Computed values

formula	symmetry	system	method	QTAIM atomic charge of C in the ground state [e]
α-Al2O3	R-3c	C on O's site next to Hf on Al's site, charge -1, atom: C with 3 Al at 1.85 to 1.94 Å and 1 Hf at 1.97 Å, part of the defect	r²SCAN	-2.46